Calculated properties

trigonal GaAl2Sb3 (space group P3m1, No. 156), Sb_Ga⁰ center, 24-atom simulation cell, with respect to the elemental phases by LAK (remark: doubtful: it includes the strain energy of another functional's geometry) => formation energy E_f 2.37 eV